Calculated properties

Within r2SCAN on r2SCAN+rVV10 geometries, intact adsorbed Hf(OMe)4 on clean Cu(111) (1.14 nm⁻² coverage) is found to have an electron work function (EWF) with adsorbate of 4.16 eV.

Within r2SCAN on r2SCAN+rVV10 geometries, the adsorbed product of the step SiMe3(NMe2) → SiMe3* + NMe2* on clean (100)-oriented TiN surface (0.86 nm⁻² coverage) (remark: the product may have lower forms) is found to have an electron work function (EWF) with adsorbate of 2.57 eV.

Within r2SCAN on r2SCAN+rVV10 geometries, intact adsorbed SiH2I2 on bare, unpassivated NiSi(010) (space group No. 62, Pnma setting, b shortest) (0.89 nm⁻² coverage) (remark: the thin slab distorts; the surface is metastable, as it has a lower form; partly dissociated, with a bond stretched by over 18%; at best metastable, as a reacted form is lower) is found to have an electron work function (EWF) with adsorbate of 4.52 eV.

Within r2SCAN on r2SCAN+rVV10 geometries, reacted B2H6 (split into B2H5 (on Rh) and H (on Rh)) on bare Rh(111) (coverage 1.01 per nm²) (remark: other products may be lower) is found to have an electron work function (EWF) with adsorbate of 4.95 eV.

Intact adsorbed PH3 on clean Ir(111) (0.98 nm⁻² coverage) was studied in r2SCAN on r2SCAN+rVV10 geometries (remark: at best metastable, as a reacted form is lower), where its electron work function (EWF) with adsorbate equals 4.74 eV.

Within r2SCAN on r2SCAN+rVV10 geometries, intact adsorbed HexSH on clean Mo(110) (0.89 nm⁻² coverage) (remark: at best metastable, as a reacted form is lower) is found to have an electron work function (EWF) with adsorbate of 3.45 eV.

Within r2SCAN on r2SCAN+rVV10 geometries, reacted O2 (split into 2 × O (on Co)) on clean Co(0001) (1.19 nm⁻² coverage) (remark: other products may be lower) is found to have an electron work function (EWF) with adsorbate of 5.33 eV.

Intact adsorbed Si2Cl6 on bare Ru(0001) (coverage 0.99 per nm²) was studied in r2SCAN on r2SCAN+rVV10 geometries (remark: at best metastable, as a reacted form is lower), where its electron work function (EWF) with adsorbate equals 4.18 eV.

Reacted H2O2 (split into 2 × OH (on Ta)) on clean, distorted cubic TaN(100) surface (0.65 nm⁻² coverage) was studied in r2SCAN on r2SCAN+rVV10 geometries (remark: the thin slab distorts; the surface is metastable, as it has a lower form; other products may be lower), where its electron work function (EWF) with adsorbate equals 3.52 eV.

Reacted SiMe3Cl (split into C3H9Si (on Pt) and Cl (on Pt)) on clean Pt(111) (0.94 nm⁻² coverage) was studied in r2SCAN on r2SCAN+rVV10 geometries (remark: other products may be lower), where its electron work function (EWF) with adsorbate equals 5.13 eV.

Intact adsorbed acetic acid on clean (110)-oriented RuAl surface (1.00 nm⁻² coverage) was studied in r2SCAN on r2SCAN+rVV10 geometries, where its electron work function (EWF) with adsorbate equals 4.08 eV.

Within r2SCAN on r2SCAN+rVV10 geometries, intact adsorbed CO on clean Al(111) (0.91 nm⁻² coverage) is found to have an electron work function (EWF) with adsorbate of 4.19 eV.

Reacted SiH2(NHtBu)2 (split into C8H21N2Si (on Si and Ti) and H (on Si)) on pristine (001) facet of C54-type TiSi2 (0.64 nm⁻² coverage) was studied in r2SCAN on r2SCAN+rVV10 geometries (remark: the thin slab distorts; the surface is metastable, as it has a lower form; other products may be lower), where its electron work function (EWF) with adsorbate equals 3.03 eV.

Reacted AsH3 (split into AsH (on Al and Ni) and 2 × H (on Ni)) on clean (110)-oriented NiAl surface (1.08 nm⁻² coverage) was studied in r2SCAN on r2SCAN+rVV10 geometries (remark: other products may be lower), where its electron work function (EWF) with adsorbate equals 4.48 eV.

Intact adsorbed SiHCl3 on clean W(110) (0.88 nm⁻² coverage) was studied in r2SCAN on r2SCAN+rVV10 geometries (remark: at best metastable, as a reacted form is lower), where its electron work function (EWF) with adsorbate equals 3.86 eV.

Intact adsorbed SiCl2 on Si-terminated bare CoSi2(111) surface (outermost trilayer Si-Co-Si) (0.91 nm⁻² coverage) was studied in r2SCAN on r2SCAN+rVV10 geometries, where its electron work function (EWF) with adsorbate equals 5.32 eV.